First-principles data

Within r2SCAN meta-GGA, cubic Al1 Ni1 Pt1 Sc1 [F4̄3m] is found to have an average Bader volume per Sc atom of 9.4 Å³, an average Bader volume per Ni atom of 15.8 Å³, an average Bader volume per Pt atom of 26.5 Å³ and an average Bader volume per Al atom of 7.7 Å³.

tetragonal Ge1 Mn1 Y1 [P4/nmm] was studied in r2SCAN meta-GGA, where its average Bader volume per Y atom equals 17.5 Å³, its average Bader volume per Mn atom equals 14.7 Å³ and its average Bader volume per Ge atom equals 27.9 Å³.

Within r2SCAN meta-GGA, orthorhombic Al1 Cr2 Mn1 [Immm] is found to have an average Bader volume per Cr atom of 14.0 Å³, an average Bader volume per Mn atom of 14.9 Å³ and an average Bader volume per Al atom of 12.8 Å³.

Within r2SCAN meta-GGA, tetragonal Co1 Pd4 Sc5 [P4/mmm] is found to have an average Bader volume per Sc atom of 10.9 Å³, an average Bader volume per Co atom of 21.5 Å³ and an average Bader volume per Pd atom of 24.6 Å³.

ScNi5 [F-43m] was studied in r2SCAN meta-GGA, where its average Bader volume per Sc atom equals 9.8 Å³ and its average Bader volume per Ni atom equals 12.6 Å³.

monoclinic In8 Pd3 Sr3 [C2/m] was studied in r2SCAN meta-GGA, where its average Bader volume per Sr atom equals 19.6 Å³, its average Bader volume per Pd atom equals 25.3 Å³ and its average Bader volume per In atom equals 26.0 Å³.

Within r2SCAN meta-GGA, monoclinic Ca8 Pt2 Rh1 [Cm] is found to have an average Bader volume per Ca atom of 19.9 Å³, an average Bader volume per Rh atom of 54.9 Å³ and an average Bader volume per Pt atom of 56.1 Å³.

inverse perovskite Ba₃PbO was studied in r2SCAN+rVV10, where its average Bader volume per Ba atom equals 29.2 Å³, its average Bader volume per Pb atom equals 58.2 Å³ and its average Bader volume per O atom equals 16.3 Å³.

orthorhombic Bi4 Ti1 [Ibam] was studied in r2SCAN+rVV10, where its average Bader volume per Ti atom equals 12.4 Å³ and its average Bader volume per Bi atom equals 32.5 Å³.

Within r2SCAN meta-GGA, orthorhombic B1 Cl1 N2 Sr2 [Pnma] is found to have an average Bader volume per Sr atom of 18.4 Å³, an average Bader volume per B atom of 3.9 Å³, an average Bader volume per N atom of 23.3 Å³ and an average Bader volume per Cl atom of 32.2 Å³.

monoclinic C1 O1 S2 Y4 [P2/m] was studied in r2SCAN meta-GGA, where its average Bader volume per Y atom equals 14.6 Å³, its average Bader volume per C atom equals 20.1 Å³, its average Bader volume per O atom equals 15.4 Å³ and its average Bader volume per S atom equals 25.5 Å³.

tetragonal Al1 Sn1 Zn1 [P4/nmm] was studied in r2SCAN meta-GGA, where its average Bader volume per Zn atom equals 18.7 Å³, its average Bader volume per Al atom equals 14.2 Å³ and its average Bader volume per Sn atom equals 25.4 Å³.